{"formula": "MoNbPd4", "sg": "Pmmm, No. 47", "xc": "r²SCAN", "nearest neighbours (Pd–Pd) [Å]": 2.71, "nearest neighbours (Mo–Pd) [Å]": 2.75, "nearest neighbours (Nb–Nb) [Å]": 2.78}
{"formula": "Au10LaZn2", "sg": "Fmmm, No. 69", "xc": "r²SCAN", "interband ε2 (0.5 eV)": 96, "interband ε2 (0.75 eV)": 80, "interband ε2 (1 eV)": 58, "interband ε2 (1.25 eV)": 46, "interband ε2 (1.5 eV)": 30, "interband ε2 (2 eV)": 15}
{"formula": "MnRh6Ru", "sg": "P4/mmm, No. 123", "xc": "r²SCAN", "formation energy [eV per atom]": -0.11}
{"formula": "CCl18NaW6", "sg": "P1, No. 1", "xc": "r2SCAN+U+rVV10", "elastic constant (C11) [GPa]": 31.0, "elastic constant (C12) [GPa]": 9.1, "elastic constant (C13) [GPa]": 9.3, "elastic constant (C22) [GPa]": 31.0, "elastic constant (C23) [GPa]": 9.3, "elastic constant (C33) [GPa]": 39.9}